First-principles data

Cu(Ge) in rutile GeO2 (P42/mnm, tetragonal) (charge -2, spin 1/2, about C2h symmetry, nucleus: O with 2 Ge at 1.82 to 1.83 Å and 1 Cu at 1.95 Å, 1.95 Å from the atom with the most spin, mean of 2 alike) was studied in HSE, where its p-projected spin magnetization within the atom's PAW sphere equals 0.046 electrons. Within optB88-vdW//rev-vdW-DF2, the reaction N2H4* → 2 NH2* on Ru(0001) precovered with 3.1 Me-amd per nm² (1.59 nm² cell, Me-amd: N,N'-dimethylacetamidinate) (remark: the same calculation in rev-vdW-DF2 missed its lab check on clean surfaces' barriers; the clean surface's cell may differ in width) is found to have a change in transition-state energy from the clean surface, with both energies relative to the gas of 1.19 eV. Within HSE06 ΔSCF on r2SCAN geometries, a N(O)-Y(Al) pair in corundum (Al2O3) (charge +1, atom: Y with 9 O at 2.08 to 3.07 Å and 1 N at 2.19 Å, part of the defect) (remark: such values missed their lab check, which had only other elements) is found to have an Y 3d XPS chemical shift vs. Y on the Al site (q = 0) of 0.89 eV. Within r²SCAN, an O atom (bonded to 2 Ga and 1 Zn at 1.82 to 2.00 Å) (the lower in coupling of 2 such) in amorphous 1:4:1 indium-gallium-zinc oxide (defect-free, melt-quenched sample 4) (remark: such values missed their lab check; a learned potential made the glass) is found to have a C_Q(¹⁷O) of 4.70 MHz and an EFG tensor asymmetry of 0.66. an antipolar Pbca HfO2 (001) slab in vacuum (4 cation layers) (Miller indices referred to a 10.0 × 5.2 × 5.0 Å cell, clean surface) was studied in r2SCAN on r2SCAN+rVV10 geometries (remark: not checked against measurements; it may have no barrier to the lower form; only metastable), where its surface energy γ (mean of both faces) equals 1.9 J/m2, its E_rel (reference: bulk monoclinic P21/c) equals 823.4 meV per cation and its abs. face-to-face vacuum-level offset equals 0.00 eV. Cr(i) in Dy2O3 (Ia-3, cubic) was studied in DD-RSH-CAM (remark: a lower state may be missing; this method missed its lab check on levels), where its full width at half maximum of the emission band at 300 K for hole capture at charge +2 equals 0.84 eV. Within HSE06 ΔSCF on r2SCAN+rVV10 geometries, an F atom (bonded to C of the surface) of reacted XeF2 (split into Xe (with no bond to the surface), CH3F (with CH3 from the slab, with no bond to the surface) and F (on Si)) on Si(111) surface with each topmost Si atom capped by one CH3 (at a coverage of 0.87/nm²) (remark: not checked against measurements; other products may be lower) is found to have a F 1s binding energy shift relative to F bonded to Xe in gas-phase XeF2 of 0.09 eV. Mo(Ga) in CuAu-type In0.5Ga0.5As (ordered phase of the alloy, minimum-energy defect configuration at each q) was studied in HSE (remark: not checked against measurements), where its relaxation volume ΔV_rel of the +1 charge state, Fermi energy at the valence band edge equals 4.2 Å^3, its relaxation volume for q = +1, E_F at the CBM equals 20.8 Å^3, its gradient of formation energy against tensile biaxial strain, (001) plane, charge +1, p-type limit (E_F at VBM) equals -59 meV/% and its sensitivity of the formation energy to tensile strain along [100] of the tetragonal unit cell with transverse directions stress-free, charge state +1, E_F = VBM equals -29 meV/%. Within r2SCAN+rVV10//rev-vdW-DF2, solid C10H16N2S4Te (SMILES S=C(S[Te]SC(=S)N1CCCC1)N1CCCC1) (crystalline molecular solid, P21/c symmetry, primitive-cell Z = 4) (remark: the same calculation in rev-vdW-DF2 missed its lab check on differences between like compounds) is found to have a static energy of sublimation ΔE_sub, phonons and molecular vibrations excluded of 175.4 kJ mol⁻¹ and a subl. enthalpy (298 K, ΔE_static − 2RT approximation) of 170.4 kJ mol⁻¹. Within rev-vdW-DF2 on r2SCAN+rVV10 geometries, one triplet O2 molecule in SnO2 in the amorphous state (energetically preferred site in one glass model, centered 2.3 Å from the nearest atom of the unperturbed network, closest approach O–O at 2.39 Å) (remark: not checked against measurements; a learned potential made the glass; the search can miss sites where the gas takes an electron or reacts) is found to have a solution energy (relative to the free gas, negative if bound) of 0.76 eV. Within r2SCAN+rVV10, the β-Si3N4(0001) surface with OH and NH densities of 6.0 and 6.0 per nm², after 1.3 HCl per nm² were adsorbed (A = 1.50 nm² per surface cell) (remark: a rebuilt layer, which a real surface needn't reach; the starting surface has a lower form) is found to have a mean Bader charge of added Cl bonded to 1 Si of -0.80 e and an average Cl–Si bond length of added Cl bonded to 1 Si of 2.052 Å. Within r²SCAN, CaCu9Cd2 (P4/mbm) (r2SCAN structure) is found to have a ⟨v_F⟩ of 7.37 ×10⁵ m/s. A Ga atom (bonded to 4 O; 2.75 Å from the defect) at an O vacancy (charge +2; the missing O was bonded to 3 Ga; nearest metals Ga at 1.9 Å, Ga at 2.4 Å, Ga at 2.7 Å, Ga at 3.0 Å and Ga at 3.2 Å) in amorphous Ga2O3 was studied in LAK on r2SCAN geometries (remark: such values missed their lab check; a learned potential made the glass), where its NQCC C_Q for Ga-71 equals -9.4 MHz. An O atom (bonded to 3 In at 2.13 to 2.17 Å) in amorphous In-Zn-O with In:Zn = 2:1 (defect-free, melt-quenched sample 5) was studied in r²SCAN (remark: such values missed their lab check; a learned potential made the glass), where its C_Q(¹⁷O) equals 4.51 MHz and its EFG tensor asymmetry equals 0.43. Within binary-encounter-Bethe (BEB) theory on G0W0 levels//ωB97X-D3(BJ), gaseous TaH2F2 (name: difluorodihydridotantalum) (remark: not checked against measurements) is found to have an electron-impact TICS at 70 eV of 7.88 Å², an electron-impact TICS at 100 eV of 7.92 Å², an electron-impact TICS at 200 eV of 6.68 Å², an electron-impact TICS at 500 eV of 4.16 Å² and an electron-impact TICS at 1000 eV of 2.59 Å². Within r2SCAN+rVV10, a metal–ferroelectric–metal stack (P4mm PbTiO3 (001) film, CoAl (001) electrodes with Co termination, short-circuited) (16 cation planes thick, ending in TiO2 below and PbO above, CsCl-type CoAl strained to fit the film, abrupt single-domain model, polarized away from the top interface, planes counted from the interface that the polarization points away from) (remark: not checked against measurements) is found to have a polar cation–anion off-centring along the film normal in cation layer 13 of 0.35 Å, a polar cation–anion off-centring along the film normal in cation layer 14 of 0.26 Å, a polar cation–anion off-centring along the film normal in cation layer 15 of 0.31 Å and a polar cation–anion off-centring along the film normal in cation layer 16 of 0.22 Å. Within LAK on r2SCAN geometries, a Ga atom (bonded to 4 O; 2.66 Å from the defect) at interstitial H (charge -1; as H on metal; nearest metals In at 1.8 Å, In at 2.1 Å, Ga at 2.7 Å, In at 3.2 Å and Ga at 3.4 Å) in amorphous In-Ga-O with In:Ga = 1:1 (remark: such values missed their lab check; a learned potential made the glass; usually not the lowest form at this charge; includes a lasting rearrangement of the glass) is found to have a NQCC C_Q for Ga-71 of -9.9 MHz. An O atom (bonded to 1 In, 1 Ga and 1 Zn; 2.63 Å from the defect) at an O vacancy with one H 4.1 Å away (charge -1; as H on metal; the missing O was bonded to 2 Ga and 1 Zn; the metals nearest to the vacant site are In at 2.0 Å, In at 2.1 Å, In at 2.4 Å, Ga at 2.8 Å and Ga at 3.5 Å) in InGaZnO4 in the amorphous state was studied in r²SCAN (remark: such values missed their lab check; a learned potential made the glass; it may ionize in a larger cell; metals trap two of the electrons, and in HSE06 such forms are almost never as stable as charge +1), where its C_Q(¹⁷O) equals 5.73 MHz and its EFG tensor asymmetry equals 0.13. N2H4* + F* → NH2NH* + HF* over Ir(111) at an F precoverage of 7.8 per nm² (lateral cell area: 1.03 nm²) was studied in harmonic transition-state theory on optB88-vdW//rev-vdW-DF2 (remark: the same calculation in rev-vdW-DF2 missed its lab check on clean surfaces' barriers; a lower minimum lies just before the saddle; may be too fast, as any rise to the separated fragments isn't counted), where its log10 of the forward reaction rate per site in s⁻¹ at unit coverages and 200 °C equals 6.9, its log10 of the forward reaction rate per site in s⁻¹ at unit coverages and 300 °C equals 8.0 and its log10 of the forward reaction rate per site in s⁻¹ at unit coverages and 400 °C equals 8.8. gaseous ScCl2(OtBu) (name: (tert-butoxo)dichloroscandium) was studied in binary-encounter-Bethe (BEB) theory on Hartree-Fock orbitals with an ωB97M-V threshold (remark: not checked against measurements), where its electron-impact TICS at 12 eV equals 0.180 Å², its electron-impact TICS at 15 eV equals 2.05 Å², its electron-impact TICS at 20 eV equals 6.80 Å², its electron-impact TICS at 30 eV equals 13.6 Å², its electron-impact TICS at 50 eV equals 19.3 Å² and its electron-impact TICS at 70 eV equals 20.7 Å². Within r²SCAN, the 20 O atoms (those within 4 Å of the defect) at an O vacancy with one H 3.2 Å away (charge -1; as H on metal; the missing O was bonded to 4 In; the metals nearest to the vacant site are In at 1.8 Å, In at 1.8 Å, In at 2.4 Å, In at 3.8 Å and In at 3.8 Å) in amorphous In-Ga-O with In:Ga = 3:1 (remark: not checked against measurements; a learned potential made the glass; metals trap two of the electrons, and in HSE06 such forms are almost never as stable as charge +1; without the cell's charged background, about 0.2 eV higher per unit of positive charge) is found to have an initial-state contribution to the mean oxygen 1s binding-energy shift from the same atoms in the absence of the defect of -0.28 eV. Within HSE, an interstitial O2 molecule in a-GaZnO with Ga:Zn = 1:1 (remark: a learned potential made the glass; not checked against measurements, and a related check on crystals missed) is found to have a standard deviation over sites beside voids of the effective correlation energy U of 0.48 eV. Within DD-r2SCAN, W on Cd's site in zinc-blende CdTe (F-43m) (in its lowest form at each charge) (remark: not checked against measurements) is found to have a relaxation volume ΔV_rel of the +2 charge state, Fermi energy at the valence band edge of 6.9 Å^3, a relaxation volume for q = +2, E_F at the CBM of 33.7 Å^3, a gradient of formation energy against tensile biaxial strain, (001) plane, charge +2, p-type limit (E_F at VBM) of -12 meV/% and a rate of change of formation energy with axial tensile strain, stress applied along [110] only, charge +2, electron chemical potential at the valence band maximum of -6 meV/%. Within r2SCAN-D4//ωB97X-D3(BJ), the product complex of the gas-phase abstraction Ru(C2H5)Cp(CO)2 + O → Ru(CH3CH)Cp(CO)2 + OH (2S+1 = 3) (remark: not checked against measurements) is found to have a H_rel (298 K, separated reactants as zero) of -88.2 kJ mol⁻¹.